We ran r²SCAN+rVV10 on a supported Zn_6 cluster on bare θ-TaN(0001), Ta-terminated (adsorbed without reacting with the surface) (remark: this method missed its lab check; a larger cell may hold a lower, longer shape; the program warned about an electronic state; the slab's magnetism may be an artefact) and found that its energy of the heaped or upright form less the flat-lying form is 0.47 eV.
We ran PBEsol on Re4 cluster on Ag(111) (adsorbed without reacting with the surface) (remark: the same calculation in r2SCAN+rVV10 missed its lab check) and found that its energy of the heaped or upright form less the flat-lying form is 0.64 eV.
We ran r²SCAN+rVV10 on a 4-atom Sb cluster on bare RuAl(110) (unreacted with the surface) (remark: this method missed its lab check; the program warned about an electronic state; the slab's magnetism may be an artefact) and found that its energy of the heaped or upright form less the flat-lying form is 2.56 eV.
We ran PBEsol on a 3-atom Sn cluster on bare GaAs(110) (unreacted with the surface) (remark: the same calculation in r2SCAN+rVV10 missed its lab check; the flat form isn't level) and found that its energy of the heaped or upright form less the flat-lying form is 0.85 eV.
We ran r²SCAN+rVV10 on a 3-atom iridium nucleus on the clean monoclinic ZrO2(-111) surface (adsorbed without reacting with the surface) (remark: this method missed its lab check; rests on an intact structure that is metastable against reacting with the surface) and found that its energy of the heaped or upright form less the flat-lying form is -0.67 eV.
When the Co_3 cluster on the clean wurtzite ZnO(10-10) surface (adsorbed without reacting with the surface) is calculated with r²SCAN+rVV10 (remark: this method missed its lab check; rests on an intact structure that is metastable against reacting with the surface), the energy of the heaped or upright form less the flat-lying form is 0.95 eV.
When a 5-atom Au cluster on bare rutile TiO2(110) (unreacted with the surface) is calculated with rev-vdW-DF2 (remark: the same calculation in r2SCAN+rVV10 missed its lab check; depends on the slab's thickness), the energy of the heaped or upright form less the flat-lying form is 0.14 eV.
We ran r²SCAN+rVV10 on Nb5 cluster on Cu(100) (adsorbed without reacting with the surface) (remark: this method missed its lab check) and found that its energy of the heaped or upright form less the flat-lying form is 0.21 eV.